{"formula": "LiAl3", "sg": "Pm-3m", "case": "Li randomly substituted for Al, Al-site fraction 8%, overall site fraction 5.8/100", "xc": "PBEsol", "typical nearest-neighbor distance d(Li–Li) [angstrom]": 2.83, "typical nearest-neighbor distance from Li to Al [angstrom]": 2.81, "typical nearest-neighbor distance d(Al–Al) [angstrom]": 2.81}